{"compound": "Ag1 Ba4 Pd3", "space_group": "Pmm2", "method": "DFT-r2SCAN", "shortest Pd–Ag distance [angstrom]": 2.86, "dNN(Pd–Pd) [angstrom]": 2.95, "shortest Ba–Pd distance [angstrom]": 3.27}
{"compound": "Ag2 F6 Ru1", "space_group": "P42/mnm", "method": "DFT-r2SCAN", "shortest Ru–F distance [angstrom]": 1.89, "shortest Ag–F distance [angstrom]": 2.35}
{"compound": "C15H12BrN3O", "space_group": "P-1", "method": "r²SCAN+rVV10", "shortest C–H distance [angstrom]": 1.08, "shortest C–O distance [angstrom]": 1.22, "dNN(N–N) [angstrom]": 1.30, "shortest C–N distance [angstrom]": 1.36, "dNN(C–C) [angstrom]": 1.38, "shortest C–Br distance [angstrom]": 1.90}
{"compound": "C6H18N8O6S2", "space_group": "P-1", "method": "r²SCAN+rVV10", "shortest H–O distance [angstrom]": 0.98, "shortest H–N distance [angstrom]": 1.01, "shortest C–O distance [angstrom]": 1.24, "shortest C–N distance [angstrom]": 1.32, "shortest C–S distance [angstrom]": 1.68}
{"compound": "Br2 Ca1 H2", "space_group": "P-1", "method": "DFT-r2SCAN", "dNN(H–H) [angstrom]": 0.75, "shortest Ca–H distance [angstrom]": 2.53, "shortest H–Br distance [angstrom]": 2.66}
{"compound": "Ag2 Sn2 Y1", "space_group": "I4/mmm", "method": "DFT-r2SCAN", "dNN(Sn–Sn) [angstrom]": 2.74, "shortest Ag–Sn distance [angstrom]": 2.76, "shortest Y–Sn distance [angstrom]": 3.38}
{"compound": "Au1 Cu1 V2", "space_group": "P4mm", "method": "DFT-r2SCAN", "shortest V–Cu distance [angstrom]": 2.57, "dNN(V–V) [angstrom]": 2.67, "shortest Cu–Au distance [angstrom]": 2.68}
{"compound": "Al3 Ga1 Pt4", "space_group": "R3", "method": "DFT-r2SCAN", "shortest Pt–Al distance [angstrom]": 2.60, "shortest Pt–Ga distance [angstrom]": 2.61}
{"compound": "C2H5N4Cl", "space_group": "P21", "method": "r²SCAN+rVV10", "shortest H–N distance [angstrom]": 1.03, "shortest C–H distance [angstrom]": 1.08, "dNN(N–N) [angstrom]": 1.31, "shortest H–Cl distance [angstrom]": 2.00}
{"compound": "F5 Hg1 K2", "space_group": "C2/c", "method": "DFT-r2SCAN", "shortest Hg–F distance [angstrom]": 2.07, "shortest K–F distance [angstrom]": 2.61}
{"compound": "Sr2MgNiIn6", "space_group": "P-3m1", "method": "DFT-r2SCAN", "shortest Ni–In distance [angstrom]": 2.55, "shortest Mg–In distance [angstrom]": 3.02, "shortest Sr–In distance [angstrom]": 3.48}
{"compound": "iron dititanate", "space_group": "C2/c", "method": "r²SCAN+U", "shortest Ti–O distance [angstrom]": 1.82, "shortest Fe–O distance [angstrom]": 2.08}
{"compound": "TlMgNpCl6", "space_group": "P-31c", "method": "r²SCAN+U", "shortest Mg–Cl distance [angstrom]": 2.52, "shortest Np–Cl distance [angstrom]": 2.76, "shortest Tl–Cl distance [angstrom]": 3.22}
{"compound": "Al1 Si1 Zr4", "space_group": "I422", "method": "DFT-r2SCAN", "shortest Al–Si distance [angstrom]": 2.69, "shortest Zr–Al distance [angstrom]": 2.87}
{"compound": "Al1 In5 La1", "space_group": "P4/mmm", "method": "DFT-r2SCAN", "shortest In–Al distance [angstrom]": 2.90, "dNN(In–In) [angstrom]": 3.05, "shortest La–In distance [angstrom]": 3.34}
{"compound": "Ag1 Bi1 F6 Li2", "space_group": "R3", "method": "DFT-r2SCAN", "shortest Li–F distance [angstrom]": 1.91, "shortest Bi–F distance [angstrom]": 2.24, "shortest Ag–F distance [angstrom]": 2.40}
{"compound": "Sr2Au2Sn", "space_group": "C2/c", "method": "DFT-r2SCAN", "dNN(Au–Au) [angstrom]": 2.79, "shortest Au–Sn distance [angstrom]": 2.86, "shortest Sr–Au distance [angstrom]": 3.23}
{"compound": "Ag1 As1 Cu1 O4", "space_group": "I-4", "method": "DFT-r2SCAN", "shortest As–O distance [angstrom]": 1.70, "shortest Cu–O distance [angstrom]": 1.95, "shortest Ag–O distance [angstrom]": 2.37}
{"compound": "Er1 I6 In1 Tl2", "space_group": "R3", "method": "r²SCAN+rVV10", "shortest Er–I distance [angstrom]": 2.98, "shortest In–I distance [angstrom]": 3.34, "shortest Tl–I distance [angstrom]": 3.46}
{"compound": "Ca2 O6 Sb1 Sr1", "space_group": "R-3", "method": "DFT-r2SCAN", "shortest Sb–O distance [angstrom]": 1.99, "shortest Ca–O distance [angstrom]": 2.31, "shortest Sr–O distance [angstrom]": 2.48}
{"compound": "Al1 Fe14 Zn1", "space_group": "P4/mmm", "method": "DFT-r2SCAN", "dNN(Fe–Fe) [angstrom]": 2.46, "shortest Fe–Zn distance [angstrom]": 2.50, "shortest Fe–Al distance [angstrom]": 2.52}
{"compound": "Bi1 In1 Pd2 Zr2", "space_group": "I-42d", "method": "DFT-r2SCAN", "shortest Zr–Pd distance [angstrom]": 2.73, "shortest Pd–In distance [angstrom]": 2.77, "shortest Pd–Bi distance [angstrom]": 2.79}
{"compound": "Na1 Np1 Rb2 S4", "space_group": "P2/m", "method": "r²SCAN+rVV10", "shortest Np–S distance [angstrom]": 2.51, "shortest Na–S distance [angstrom]": 2.86, "shortest Rb–S distance [angstrom]": 3.20}
{"compound": "Cs3SrHg2F9", "space_group": "P-3m1", "method": "DFT-r2SCAN", "shortest Hg–F distance [angstrom]": 2.29, "shortest Sr–F distance [angstrom]": 2.37, "shortest Cs–F distance [angstrom]": 3.22}